Tl2BiScS4 (P2/m, #10) by r2SCAN+rVV10 => average atomic basin volume of thallium from Bader analysis 28.7 Å³, average atomic basin volume of bismuth from Bader analysis 21.2 Å³, average atomic basin volume of scandium from Bader analysis 10.6 Å³, average atomic basin volume of sulfur from Bader analysis 27.5 Å³
BaAu2SnSe3S (P1) by r2SCAN+rVV10 => K_0 32 GPa